Calculated properties

SiO2(10-10) (α-quartz) hydroxylated with 7.6 vicinal silanols per nm², W atom (in F5W; bonded to 5 F, and to O of the surface) of the adsorbed product of the step O-H* + WF6 → O-WF5* + HF, coverage 0.76 per nm² | HSE06 ΔSCF on r²SCAN+rVV10 geometries (remark: its lab check passed, but had no case like this; its calibration, in a metal, may not carry over; the product may have lower forms; less sure, as electrons probably drifted into a level that the hole pulls down; functionals disagree widely; less sure for a transition metal in a compound) | core-level W 4f7/2 binding energy (from the vacuum level of the adsorbate-free surface, calibrated to one measured line) 44.60 eV